When Ba2SrCaTi4O12 (I4mm) is calculated with rigid-ion Morse (force field) (remark: doubtful: the cell and its end members may not have kept one structure), the excess enthalpy over a mechanical mixture of P4mm BaSrTi2O6 and P4mm BaCaTi2O6 is 1.691 meV/atom.